formula, symmetry, case, theory, remark, result
"Ba,Nb co-doped antipolar orthorhombic Pbca ZrO₂ with 6.25% Ba and 12.5% Nb on the cation sites", -, "σ = 0, single SQS configuration, Zr₂₆Nb₄Ba₂O₆₄", r²SCAN+rVV10, -, effective number of nearest neighbors of O 3.2; average bond distance of O to its bonded neighbors 2.132 Å
platinum dialuminide, No. 225, "free-standing wire, 0.46 nm across and running along [110],, 4 atoms per unit cell, composition Al₃Pt, T = 300 K, transport along the wire axis", PBEsol + non-self-consistent spin-orbit coupling on rescaled r²SCAN geometries, not checked against measurements, "ballistic conductance G_b 3.84 G₀; ballistic conductance per unit cross-sectional area 1.81 ×10¹⁵ S/m²; ballistic G/A as a fraction of the bulk value 2.12; conductivity ratio σ/σ_bulk assuming equal, constant relaxation times 1.56"
MgAl2O4 spinel, Fd-3m, Er on Mg's site, HSE06, -, "shortest Er–O separation, defect charge +1 2.06 Å; displacement of Er from the lattice site in charge state +1 0.00 Å"
"(Sc, Cl) co-doped anatase TiO₂ (1 Sc_Ti + 1 Cl_O in 16 f.u.)", -, "lowest-energy configuration found, zero stress, space group Pm", GGA-PBEsol, not checked against measurements, "lowest optical phonon frequency at q = 0 (48-atom cell, no non-analytic correction) 59 cm-1; highest long-wavelength optical phonon frequency (48-atom cell, no longitudinal-transverse splitting) 867 cm-1"
a-In-Zn-O (cation ratio In:Zn = 1:2), -, "O atom (bonded to 4 Zn; 2.78 Å from the defect) at interstitial H (charge -1; as H on metal; nearest metals Zn at 1.6 Å, In at 1.9 Å, Zn at 2.1 Å, Zn at 2.6 Å and Zn at 3.2 Å)", HSE06 on r²SCAN geometries, such values missed their lab check; a learned potential made the glass; usually not the lowest form at this charge, ¹⁷O quadrupolar coupling constant C_Q 1.94 MHz
m-hafnium dioxide, -, "Feᵢ defect, spin magnetic moments of 3 and 4 μB in charge states +3 and +2, respectively", r²SCAN, the spin is unsure; a lower electronic state was found; such values missed their lab check, free-to-bound emission linewidth at 0 K (electron capture in charge state +3) 0.61 eV
a-In-Ga-O (cation ratio In:Ga = 1:2), -, "Ga atom (bonded to 5 O at 1.82 to 2.12 Å), quenched, defect-free, sample ID 4", r²SCAN with semicore states, such values missed their lab check; a learned potential made the glass, ⁷¹Ga NMR quadrupolar coupling parameter C_Q 16.0 MHz
amorphous SiO₂ surface bearing 1.4 free OH groups per square nanometer, -, "etch step (*O)2SiF2 + HF(g) + NH3(g) → (*O)SiF3 + *OH + NH3(g) (HF breaking the Si-O back bond, with NH3 as the proton's relay; once the site has reacted with 1 HF), at the Si atom initially bonded to two F (1.58, 1.58 Å) and two O (1.59, 1.60 Å), 1.60 Å bond cleaved, 1.45 nm² surface cell", r²SCAN+rVV10, "one patch of a glass that a learned potential made; one site of one small amorphous model; the surface is metastable, as it has a lower form", "r(Si–F) (newly formed bond, product) 1.57 Å; r(O–H) (newly formed bond, product) 0.96 Å"
dissociation of adsorbed CH₂OH into CHOH* and H* on Al-terminated Ni₂Al₃(10-11), -, -, harmonic transition-state theory on RPBE//rev-vdW-DF2, -, "log10 k_f(200 °C) in s⁻¹ -1.3; log10 k_f(300 °C) in s⁻¹ 1.3; log10 k_f(400 °C) in s⁻¹ 3.1; log10(k_rev/s⁻¹) at 300 °C, per site at unit coverages 4.2"
TiRu, No. 221, "N interstitial migration, at the highest-energy saddle point for 3D diffusion, N coordinated by 2 Ti and 4 Ru", r²SCAN, "rough, from a coarse k-mesh", Ω_rel 9.8 Å^3
3C-silicon carbide, -, "Sn_{C} defect, charge state +2, 2 unpaired electrons", HSE06, "rough, as its electronic state depends on the k-points", nearest-neighbor Sn–Si distance 2.33 Å; Sn–Si stretching force constant for the nearest Si atom 15.6 eV/Å²; 2nd to 4th shortest Sn–Si interatomic distance 2.33 Å; Sn–Si stretching force constant for the 2nd to 4th nearest Si atoms 13.6 eV/Å²
Mg/Ta co-substituted wurtzite GaN with cation-site fractions of 8.33% Mg and 4.17% Ta, -, "zero stress, one Ga₄₂Mg₄Ta₂N₄₈ SQS supercell, best unconstrained minimum-energy path found for switching 48 f.u.", LDA, not checked against measurements, polarization switching barrier 111.3 meV per formula unit
gas-phase dissociative ionization e⁻ + YCl2(NEt2) → YCl(NEt2) + Cl⁺ + 2 e⁻, -, -, B2GP-PLYP-D3(BJ)//ωB97X-D3(BJ), not checked against measurements, minimum energy thermochemically required for the reaction at 0 K 18.29 eV
Cl loss from adsorbed SiCl₄ to give SiCl₃* and Cl* on the Co/Si termination of CoSi(100) in the presence of preadsorbed Si (13.7 atoms nm⁻²), -, supercell area of 1.17 nm², RPBE//rev-vdW-DF2, the saddle is mainly another motion than the bond's breaking; it binds differently on the clean surface, "transition-state energy relative to that on the clean surface, both referenced to the gas phase 0.08 eV"
adsorbate-free Cu(111), -, "reaction Me* → CH2* + H* (ligand's decomposition on a metal; following CH4 → Me* + H), 0.88 nm² supercell", rev-vdW-DF2//r²SCAN+rVV10, -, activation energy barrier (E_a) 1.36 eV; reverse reaction barrier 0.50 eV
clean (111) surface of aluminum, -, "C atom (in C4F4; bonded to F and 2 C; C-F 1.34 Å, C-C 1.35 to 1.48 Å) of reacted hexafluorobutadiene (split into 2 × F (on Al) and C4F4 (on Al)), areal coverage of 0.91 per square nanometer", PBEsol ΔSCF on r²SCAN+rVV10 geometries, "its lab check passed, but had no case like this; other products may be lower", C 1s core-level binding energy relative to E_F (calibrated against one experimental peak) 285.45 eV
ferroelectric orthorhombic (Pca2_1) Hf₀.₅Zr₀.₅O₂(111) sandwiched between short-circuited Rh(111) electrodes, -, "6 cation planes thick, ordered alloy, fcc Rh strained to fit the film, abrupt single-domain model, polarization counted from cubic fluorite, with 1 O removed for each outermost cation at its top interface, polarized toward the top interface", PBEsol on r²SCAN+rVV10 geometries, not checked against measurements; includes any change in the interface's reconstruction, "uncorrected ΔE_red (stoichiometric → reduced interface, vs. O₂ at 0 K) 3.64 eV per O removed"
clean (111) surface of iridium, -, "band of the antisymmetric Pt-C stretch of CH3 bonded to Pt (one mode per cell) at the reacting site after the step Pt(MeCp)Me3 → Pt(MeCp)Me2* + Me*, 1.0 nm² surface cell", r²SCAN+rVV10, "such values missed their lab check in r2SCAN+rVV10; other bonds also changed, which the equation doesn't show; the product may have lower forms", harmonic frequency 511 cm-1; harmonic wavenumber after deuteration (H → D) 470 cm-1
gallium(III) arsenide, No. 216, "Si on the As sublattice at the Ga-terminated core of the Frank partial dislocation of vacancy character, b = 1/3⟨111⟩, line direction ⟨110⟩, stacking fault on (111), lowest-energy core structure found, one defect per 16.0 Å of dislocation line", HSE06 on r²SCAN geometries, "the same calculation in r2SCAN missed its lab check in Si; includes the potential of a charged line, which depends on the cell", "dislocation binding energy for a Fermi level 0.1 eV above the valence band maximum, positive if attractive 0.47 eV; dislocation binding energy for a Fermi level 1.22 eV above the valence band maximum, positive if attractive 0.27 eV"
clean GaN(10-10), -, "C atom (in C2H5; bonded to 3 H and C; 2.7 Å above the adsorbate-free surface's top heavy atom) of reacted AlEt3 (split into C2H5Al (on Ga and N) and 2 × C2H5 (on Ga)), areal coverage of 1.01 per square nanometer", PBEsol ΔSCF on r²SCAN+rVV10 geometries, not checked against measurements; other products may be lower, E_B(C 1s) − E_B(C 1s of C bonded to 3 H and C in gaseous AlEt3) -1.07 eV
a-In-Ga-O (cation ratio In:Ga = 3:1), -, "O atom (neighbours In at 2.12 Å (which has 5 O), In at 2.16 Å (5 O), In at 2.27 Å (5 O), In at 2.34 Å (4 O); 3.14 Å from the defect) at an O vacancy with one H 2.3 Å away (charge -1; as H on metal; the missing O was bonded to 4 In; the metals nearest to the vacant site are Ga at 1.6 Å, In at 2.2 Å, In at 2.3 Å, In at 2.6 Å and In at 3.7 Å)", HSE06 ΔSCF on r²SCAN geometries, "not checked against measurements; a learned potential made the glass; it may ionize in a larger cell; metals trap two of the electrons, and in HSE06 such forms are almost never as stable as charge +1; without the cell's charged background, about 0.2 eV higher per unit of positive charge", ΔE_B(O 1s) with respect to the pristine-film O average 0.08 eV
amorphous InGaZnO_x (In/Ga/Zn molar ratio 1/2/1), -, "O atom (bonded to 1 In and 2 Ga; 3.62 Å from the defect) at an O vacancy (charge 0; the missing O was bonded to 1 In, 1 Ga and 1 Zn; nearest metals Ga at 1.7 Å, Zn at 1.7 Å, In at 2.9 Å, Ga at 3.1 Å and Ga at 3.2 Å)", HSE06 on r²SCAN geometries, such values missed their lab check; a learned potential made the glass; includes a lasting rearrangement of the glass, ¹⁷O quadrupolar coupling constant C_Q 5.23 MHz
β-Si₃N₄(0001) with 6.0 NH and 6.0 Si-H per nm², -, "etch step (*N)2(*NH)SiH + HCl(g) → (*N)2SiHCl···*NH2 (HCl adding across the Si-N back bond (to *NH)), cell area 1.50 nm²", HSE06-D3(BJ)//r²SCAN+rVV10 with a CCSD(T) cluster correction, not checked against measurements, reactant adsorption energy (negative if bound) -0.32 eV
amorphous InGaZnO_x (In/Ga/Zn molar ratio 1/1/4), -, "O atom (bonded to 4 Zn; 3.89 Å from the defect) at an O vacancy (charge +2; the missing O was bonded to 1 Ga and 2 Zn; nearest metals Zn at 2.1 Å, Zn at 2.3 Å, Ga at 2.9 Å, Zn at 3.1 Å and Zn at 3.2 Å)", r²SCAN, "not checked against measurements; a learned potential made the glass; without the cell's charged background, about 0.2 eV higher per unit of positive charge; with the core hole its sign may differ", "O 1s binding energy shift in the initial-state approximation, relative to the O mean in the pristine film -0.25 eV; initial-state ΔBE(O 1s) vs. the same atom without the defect 0.14 eV"